When the reaction O-H* + InMe3 → O-InMe2* + CH4 (first ligand exchange) on α-cristobalite SiO2 (101) bearing 2.4 Me3SiO groups/nm² and 2.4 OH/nm² (A_cell = 1.63 nm²) is calculated with transition-state theory on HSE06-D3(BJ)//r2SCAN+rVV10 (remark: r2SCAN+rVV10 missed its lab check on barriers), the log10(k/s⁻¹) from the adsorbed state at 300 °C is 6.6 and the log10(k/s⁻¹) from the adsorbed state at 400 °C is 7.5.